[r2SCAN ΔSCF on r2SCAN+rVV10 geometries] adsorbate-free Ir (111) facet, O atom (bonded to C; one of 3 alike) of intact adsorbed Co(CO)3(NO), adsorption density 0.98 nm⁻² (remark: its lab check passed, but had no case like this; at best metastable, as a reacted form is lower): BE(O 1s) relative to the Fermi edge with single-line experimental calibration = 531.28 eV
[r2SCAN ΔSCF on r2SCAN+rVV10 geometries] In2O3(111) (bixbyite, hydroxylated, bridging OH: 3.4 nm⁻²), surface O atom (bonded to H and 3 In; 0.8 Å below the adsorbate-free surface's top heavy atom) beside reacted acetic acid (split into C2H3O2 (on In) and H (on O)), adsorption density 0.56 nm⁻² (remark: other products may be lower): EB(O 1s) (adsorbate-free surface E_vac = 0, calibrated to one experimental line) = 536.58 eV, O 1s BE shift from the substrate signal = 2.71 eV, initial-state part of BE(O 1s) − BE(substrate O 1s) = 1.70 eV, final-state term of ΔEB(O 1s) relative to the substrate peak = 1.01 eV
[PBEsol ΔSCF on r2SCAN+rVV10 geometries] bare Cu(100), O atom (bonded to 2 H, and to Cu of the surface) of intact adsorbed H2O, coverage 0.99 per nm²: BE(O 1s) relative to the Fermi edge with single-line experimental calibration = 533.24 eV
[HSE06 ΔSCF on r2SCAN+rVV10 geometries] pristine monoclinic HfO2(-111), O atom (bonded to C, and to Hf of the surface) of intact adsorbed acetone, adsorption density 0.76 nm⁻² (remark: its lab check passed, but had no case like this; a bond of the surface opens): EB(O 1s) (adsorbate-free surface E_vac = 0, calibrated to one experimental line) = 535.80 eV, O 1s BE shift from the substrate signal = 0.31 eV
[HSE06 ΔSCF on r2SCAN+rVV10 geometries] OH-terminated anatase TiO2(001) (4.7 terminal OH nm⁻²), O atom (bonded to Mo) of intact adsorbed MoO2Cl2, adsorption density 0.78 nm⁻² (remark: its lab check passed, but had no case like this; the real surface's full reconstruction is left out): EB(O 1s) (adsorbate-free surface E_vac = 0, calibrated to one experimental line) = 537.30 eV, O 1s BE shift from the substrate signal = 1.54 eV
[LAK ΔSCF on r2SCAN geometries] Mo(110)/m-HfO2(010)/Mo(110) MIM structure with 5.6 added oxygen atoms per nm², O atom (bonded to 2 Hf at 2.02 to 2.06 Å and 1 Mg at 2.06 Å; bonded to the added Mg; 4.5 Å into the monoclinic HfO2(010) from the electrode's outer plane) at Mg on Hf's site (3.2 Å into the monoclinic HfO2(010) from the electrode's outer plane) in a stack (remark: atoms' shifts narrowly missed their lab check; one small model of the interface; the oxide's binding energies are probably too high): O 1s CEBE (zero at EF, scale calibrated to one measured line) = 530.27 eV
[PBEsol ΔSCF on r2SCAN+rVV10 geometries] amorphous Si3N4 surface bearing 4.3 F nm⁻² and 4.3 NH nm⁻², O atom (in O2; bonded to O, and to Si of the surface) of reacted O3 (split into O (on N) and O2 (on Si)), adsorption density 0.86 nm⁻² (remark: its lab check passed, but had no case like this; one small patch, and a learned potential made the glass; the surface is metastable, as it has a lower form; other products may be lower): EB(O 1s) (adsorbate-free surface E_vac = 0, calibrated to one experimental line) = 538.11 eV
[HSE06 ΔSCF on r2SCAN+rVV10 geometries] amorphous InGaZnO4 with 6.9 OH per nm², surface O atom (bonded to Ga and 2 Zn; 2.8 Å below the adsorbate-free surface's top heavy atom) beside intact adsorbed (3-dimethylaminopropyl)dimethylindium, coverage 0.86 per nm² (remark: its lab check passed, but had no case like this; one small patch, and a learned potential made the glass; the surface is metastable, as it has a lower form; partly dissociated, with a bond stretched by over 18%; a bond of the surface opens): EB(O 1s) (adsorbate-free surface E_vac = 0, calibrated to one experimental line) = 534.82 eV, O 1s BE shift from the substrate signal = 0.29 eV